a mean-field microkinetic model on rev-vdW-DF2 (worse than guessing on published processes) run on AB-type thermal Ir ALD on Ir(111) (A = Ir(cod)(MeCp), B = H2O), doses: 10 Pa for 2 s then 100 Pa for 10 s, with 5 s purges, cod: 1,5-cyclooctadiene (remark: this model missed its lab check; the model has no sink for the precursor's carbon, so any that stays limits growth; rests on which adsorbates are assumed to crowd each other; the precursor may go on decomposing, so the real window may end far lower; the film may be impure; near this end, may be a numerical spike; near this end, the cycles swing, perhaps falsely, and their mean is taken) finished: lower limit of the ALD temperature window (scanned from 50 to 400 °C) = 375 °C
a mean-field microkinetic model on r2SCAN+rVV10//rev-vdW-DF2 (worse than guessing on published processes) run on thermal ALD of Ru on Ru(10-15) from Ru(acac)2(CO)2, then O3, doses: 10 Pa for 2 s then 100 Pa for 10 s, with 5 s purges, acac: acetylacetonate (remark: this model missed its lab check; every site acts as a step edge in the model; the precursor already loosens a ligand as it lands; the model has no sink for the precursor's carbon, so any that stays limits growth; saturation is unsure, as dense layers rebuild the surface) finished: lower limit of the ALD temperature window (scanned from 50 to 400 °C) = 150 °C
a mean-field microkinetic model on RPBE//rev-vdW-DF2 (worse than guessing on published processes) run on thermal ALD of rhodium on Rh(111) with RhCp(CO)2 as the precursor and H2O2 as the co-reactant, doses: 10 Pa for 2 s then 100 Pa for 10 s, with 5 s purges (remark: this model missed its lab check; depends on steps whose barriers are unknown; the model has no sink for the precursor's carbon, so any that stays limits growth) finished: lower limit of the ALD temperature window (scanned from 50 to 400 °C) = 300 °C
a mean-field microkinetic model on optB88-vdW//rev-vdW-DF2 (worse than guessing on published processes) run on thermal ALD of Ni2Si on Ni-terminated δ-Ni2Si(100) (axes b < a < c) from Ni(iPr-dad)2, then SiCl4, then H2, doses: 10 Pa for 2 s then 100 Pa for 10 s then 100 Pa for 10 s, with 5 s purges, iPr-dad: 1,4-diisopropyl-1,4-diazabutadiene (remark: this model missed its lab check; growth from the precursor alone may be false; the model has no sink for the precursor's carbon, so any that stays limits growth) finished: lower limit of the ALD temperature window (scanned from 50 to 400 °C) = 225 °C
a mean-field microkinetic model on optB88-vdW//rev-vdW-DF2 (worse than guessing on published processes) run on thermal ALD cycle RuF5 → purge → Al(CH3)3 → purge for RuAl on the Al-terminated (100) surface of RuAl, doses: 10 Pa for 2 s then 100 Pa for 10 s, with 5 s purges (remark: this model missed its lab check; saturation is unsure, as dense layers rebuild the surface; a dose's limit may be the assumed depth at some temperatures) finished: lower limit of the ALD temperature window (scanned from 50 to 400 °C) = 275 °C, high-temperature end of the ALD window for a scan from 50 to 400 °C = 300 °C
a mean-field microkinetic model on optB88-vdW//rev-vdW-DF2 (worse than guessing on published processes) run on Mo deposition on an Mo(321) substrate by thermal ALD with sequential exposures to Mo(C6H6)2 and then O2, doses: 10 Pa for 2 s then 100 Pa for 10 s, with 5 s purges (remark: this model missed its lab check; every site acts as a step edge in the model; the precursor already loosens a ligand as it lands; the model has no sink for the precursor's carbon, so any that stays limits growth; saturation is unsure, as dense layers rebuild the surface; near this end, the lack of growth may be false, as a ligand can't leave in the model) finished: lower limit of the ALD temperature window (scanned from 50 to 400 °C) = 350 °C
a mean-field microkinetic model on rev-vdW-DF2 (worse than guessing on published processes) run on thermal ALD of NiAl on Al/Ni-terminated NiAl(110) from NiCl2, then Al(CH3)2Cl, then H2, doses: 10 Pa for 2 s then 100 Pa for 10 s then 100 Pa for 10 s, with 5 s purges (remark: this model missed its lab check; growth from the precursor alone may be false; the film may be impure; a dose's limit may be the assumed depth at some temperatures) finished: lower limit of the ALD temperature window (scanned from 50 to 400 °C) = 350 °C, high-temperature end of the ALD window for a scan from 50 to 400 °C = 350 °C
a mean-field microkinetic model on r2SCAN+rVV10//rev-vdW-DF2 (worse than guessing on published processes) run on thermally driven atomic layer deposition of RhSi on RhSi(011) (MnP prototype, b < a < c, Si termination) with a three-pulse RhH(PF3)4–SiH4–H2 cycle, doses: 10 Pa for 2 s then 100 Pa for 10 s then 100 Pa for 10 s, with 5 s purges (remark: this model missed its lab check; growth from the precursor alone may be false; some by-products' volatility is assumed) finished: lower limit of the ALD temperature window (scanned from 50 to 400 °C) = 375 °C, high-temperature end of the ALD window for a scan from 50 to 400 °C = 400 °C
a mean-field microkinetic model on rev-vdW-DF2 (worse than guessing on published processes) run on thermal ALD of TaSi2 on Si-terminated TaSi2(10-12) from TaCl5, then Si3H8, doses: 10 Pa for 2 s then 100 Pa for 10 s, with 5 s purges (remark: this model missed its lab check; some by-products' volatility is assumed; saturation is unsure, as dense layers rebuild the surface; rests on which adsorbates are assumed to crowd each other; a dose's limit may be the assumed depth at some temperatures) finished: lower limit of the ALD temperature window (scanned from 50 to 400 °C) = 275 °C, high-temperature end of the ALD window for a scan from 50 to 400 °C = 400 °C
a mean-field microkinetic model on rev-vdW-DF2 (worse than guessing on published processes) run on thermal ALD of PtSi on Si-terminated PtSi(011) (b < a < c setting) using PtCl2(CO)2 followed by Si3H8, doses: 10 Pa for 2 s then 100 Pa for 10 s, with 5 s purges (remark: this model missed its lab check; growth from the precursor alone may be false; the model has no sink for the precursor's carbon, so any that stays limits growth; some by-products' volatility is assumed; saturation is unsure, as dense layers rebuild the surface; a dose's limit may be the assumed depth at some temperatures) finished: lower limit of the ALD temperature window (scanned from 50 to 400 °C) = 300 °C
a mean-field microkinetic model on optB88-vdW//rev-vdW-DF2 (worse than guessing on published processes) run on three-step thermal RhAl ALD on the Al/Rh-terminated (110) face of RhAl with [RhCl(CO)2]2, AlI3 and H2 pulsed in that order, doses: 10 Pa for 2 s then 100 Pa for 10 s then 100 Pa for 10 s, with 5 s purges (remark: this model missed its lab check; growth from the precursor alone may be false; the model has no sink for the precursor's carbon, so any that stays limits growth) finished: lower limit of the ALD temperature window (scanned from 50 to 400 °C) = 175 °C
a mean-field microkinetic model on r2SCAN+rVV10//rev-vdW-DF2 (worse than guessing on published processes) run on thermal TiSi2 ALD (first pulse: TiF4, second pulse: Si2H6, substrate: Si-terminated TiSi2(111), Strukturbericht C54), doses: 10 Pa for 2 s then 100 Pa for 10 s, with 5 s purges (remark: this model missed its lab check; some by-products' volatility is assumed; saturation is unsure, as dense layers rebuild the surface; a dose's limit may be the assumed depth at some temperatures) finished: lower limit of the ALD temperature window (scanned from 50 to 400 °C) = 250 °C
a mean-field microkinetic model on r2SCAN+rVV10//rev-vdW-DF2 (worse than guessing on published processes) run on thermal NiSi ALD with the precursor [Ni(tmeda)Cl2] pulsed before the co-reactant Si2H6 on the mixed Ni–Si termination of NiSi(111), doses: 10 Pa for 2 s then 100 Pa for 10 s, with 5 s purges, tmeda: tetramethylethylenediamine (remark: this model missed its lab check; growth from the precursor alone may be false; the model has no sink for the precursor's carbon, so any that stays limits growth; some by-products' volatility is assumed; the precursor may be bound too weakly, as this method favours another spin) finished: lower limit of the ALD temperature window (scanned from 50 to 400 °C) = 150 °C
a mean-field microkinetic model on rev-vdW-DF2 (worse than guessing on published processes) run on Co(Me-amd)2/AlI3/H2 thermal ALD sequence for CoAl on the Al/Co-terminated CoAl(110) surface, doses: 10 Pa for 2 s then 100 Pa for 10 s then 100 Pa for 10 s, with 5 s purges, Me-amd: N,N'-dimethylacetamidinate (remark: this model missed its lab check; the model has no sink for the precursor's carbon, so any that stays limits growth; the precursor may go on decomposing, so the real window may end far lower; the film may be impure; by-products leave only because the model's crowding weakens their binding) finished: lower limit of the ALD temperature window (scanned from 50 to 400 °C) = 350 °C